Computed values

formula & symmetry & functional & g(EF) [per eV per atom] \\
\hline
CuGa₂La & Cmmm, No. 65 & r²SCAN & 0.65 \\